α-cristobalite SiO₂(101) with a single-silanol density of 4.9 nm⁻², reaction O-SiH3* + H → O-SiH2* + H2 (hydrogen abstraction by a radical; following O-H* + SiH3(NiPr2) → O-SiH3* + HNiPr2; the grafted Si is bonded to one O of the surface), 1.63 nm² cell; r2SCAN+rVV10; position of the slab's highest filled level on the vacuum scale prior to the reaction step: -8.12 eV; vacuum-aligned lowest empty level of the slab before the surface reaction: -1.52 eV; change in the slab's outward dipole per supercell on going from the initial surface to the saddle point: 0.02 e Å
(110)-oriented silicon in which every top surface atom carries one F atom, etch step (*Si)SiF3 → *SiF + SiF2(g) (SiF2 leaving; once the site has reacted with 2 F2), 1.25 nm² cell; r2SCAN+rVV10 (remark: its k-points omit Γ, so the gap may be too wide); vacuum-referenced highest occupied eigenvalue of the slab prior to the step: -7.05 eV; LUMO level of the slab before the etch step (E_vac = 0): -5.03 eV